InGaAlP3 (P3m1) was studied in DFT-HSE06, where its calculated energy band gap equals 1.9 eV. Within WC, Sc3In2AlN6 (P3m1) is found to have a calculated energy band gap of 0.6 eV.